First-principles data

With rev-vdW-DF2, we obtain for the reaction TaF5(g) + 4/3 (CH3)2NNH2(g) → TaN(s) + 5/3 HCN(g) + CH4(g) + 5 HF(g) (remark: this method missed its lab check, putting depositions too far uphill) an electronic reaction energy of 4.36 eV, a reaction free energy with each gas at 1 bar (200 °C) of 0.47 eV, a reaction free energy with each gas at 1 bar (300 °C) of -0.25 eV and a reaction free energy with each gas at 1 bar (400 °C) of -0.98 eV.

Calculations on the reaction Ta(CH3)3Cl2(g) + 7 SiH4(g) → TaSi2(s) + 3 SiH3CH3(g) + 2 SiH3Cl(g) + 13/2 H2(g) with RPBE//rev-vdW-DF2 (remark: this method missed its lab check, putting depositions too far uphill) yield an electronic reaction energy of -2.81 eV, a reaction free energy with each gas at 1 bar (200 °C) of -4.60 eV, a reaction free energy with each gas at 1 bar (300 °C) of -4.95 eV and a reaction free energy with each gas at 1 bar (400 °C) of -5.32 eV.